- monoclinic Bi5Pd2Sr4 (P2/m): r2SCAN+rVV10 plasma frequency 2.80 eV, Fermi velocity vF (rms) 4.74 ×10⁵ m/s, ρ0 × λ 35.6 ×10⁻¹⁶ Ω m², minimum plasma energy ħω_p 2.42 eV, maximum plasma energy ħω_p 3.38 eV, best-axis ρλ 26.2 ×10⁻¹⁶ Ω m²
- tetragonal Ga2PtRu (P4/mmm): r2SCAN plasma frequency 4.90 eV, Fermi velocity vF (rms) 7.29 ×10⁵ m/s, ρ0 × λ 16.4 ×10⁻¹⁶ Ω m², minimum plasma energy ħω_p 4.80 eV, maximum plasma energy ħω_p 5.09 eV, best-axis ρλ 15.8 ×10⁻¹⁶ Ω m²
- tetragonal Pt9Mn2Ti (P4/mmm): r2SCAN plasma frequency 4.35 eV, Fermi velocity vF (rms) 3.64 ×10⁵ m/s, ρ0 × λ 10.8 ×10⁻¹⁶ Ω m², minimum plasma energy ħω_p 3.95 eV, maximum plasma energy ħω_p 4.53 eV, best-axis ρλ 10.0 ×10⁻¹⁶ Ω m²
- orthorhombic AlVTi2 (Cmcm): r2SCAN plasma frequency 2.07 eV, Fermi velocity vF (rms) 2.19 ×10⁵ m/s, ρ0 × λ 27.6 ×10⁻¹⁶ Ω m², minimum plasma energy ħω_p 1.95 eV, maximum plasma energy ħω_p 2.20 eV, best-axis ρλ 24.9 ×10⁻¹⁶ Ω m²
- orthorhombic IrNi3Co2 (Cmmm): r2SCAN plasma frequency 5.10 eV, Fermi velocity vF (rms) 4.42 ×10⁵ m/s, ρ0 × λ 10.2 ×10⁻¹⁶ Ω m², minimum plasma energy ħω_p 4.89 eV, maximum plasma energy ħω_p 5.44 eV, best-axis ρλ 9.41 ×10⁻¹⁶ Ω m²
- tetragonal SnCrSeF2 (P4/mmm): r2SCAN plasma frequency 1.85 eV, Fermi velocity vF (rms) 3.68 ×10⁵ m/s, ρ0 × λ 57.3 ×10⁻¹⁶ Ω m², minimum plasma energy ħω_p 1.77 eV, maximum plasma energy ħω_p 1.99 eV, best-axis ρλ 50.6 ×10⁻¹⁶ Ω m²
- monoclinic Au2Cu3Sc4 (C2/m): r2SCAN plasma frequency 3.59 eV, Fermi velocity vF (rms) 3.94 ×10⁵ m/s, ρ0 × λ 16.2 ×10⁻¹⁶ Ω m², minimum plasma energy ħω_p 3.19 eV, maximum plasma energy ħω_p 4.14 eV, best-axis ρλ 12.4 ×10⁻¹⁶ Ω m²
- tetragonal W2VTa5 (I4/mmm): r2SCAN plasma frequency 4.50 eV, Fermi velocity vF (rms) 3.71 ×10⁵ m/s, ρ0 × λ 10.1 ×10⁻¹⁶ Ω m², minimum plasma energy ħω_p 4.48 eV, maximum plasma energy ħω_p 4.52 eV, best-axis ρλ 9.91 ×10⁻¹⁶ Ω m²
- cubic Pd4Cu3SrO12 (Im-3): r2SCAN+U plasma frequency 0.64 eV, Fermi velocity vF (rms) 1.20 ×10⁵ m/s, ρ0 × λ 183 ×10⁻¹⁶ Ω m², spin polarization P of the electric current 83 %
- tetragonal Fe3Mn (I4/mmm): r2SCAN plasma frequency 3.50 eV, Fermi velocity vF (rms) 3.68 ×10⁵ m/s, ρ0 × λ 17.2 ×10⁻¹⁶ Ω m², minimum plasma energy ħω_p 3.12 eV, maximum plasma energy ħω_p 3.67 eV, best-axis ρλ 15.6 ×10⁻¹⁶ Ω m²
- tetragonal Ir4La2AsP3 (P-4m2): r2SCAN plasma frequency 3.22 eV, Fermi velocity vF (rms) 4.21 ×10⁵ m/s, ρ0 × λ 21.1 ×10⁻¹⁶ Ω m², minimum plasma energy ħω_p 2.37 eV, maximum plasma energy ħω_p 3.58 eV, best-axis ρλ 17.1 ×10⁻¹⁶ Ω m²
- orthorhombic Sn3La7C2 (Cmmm): r2SCAN plasma frequency 1.91 eV, Fermi velocity vF (rms) 2.61 ×10⁵ m/s, ρ0 × λ 39.0 ×10⁻¹⁶ Ω m², minimum plasma energy ħω_p 1.85 eV, maximum plasma energy ħω_p 1.99 eV, best-axis ρλ 35.4 ×10⁻¹⁶ Ω m²